PET-OMAD-S (machine-learned potential) predicts that LaPdZnSi2 [I-4m2, #119] (remark: without LO-TO splitting) has a highest Γ-point phonon frequency of 400 cm^-1.

r²SCAN+D3(BJ) predicts that HgGaBr4 [P-1] (at 6 GPa) (remark: without LO-TO splitting) has a highest Γ-point phonon frequency of 311 cm^-1.

r2SCAN gives Mg2HfTiO6 [R3, #146] (-1.5% [0001] uniaxial strain) (remark: without LO-TO splitting) a highest Γ-point phonon frequency of 777 cm^-1.

r2SCAN gives Al5As3Sb2 [Imm2, #44] ((001) plane strained biaxially by +3%) (remark: without LO-TO splitting) a highest Γ-point phonon frequency of 343 cm^-1.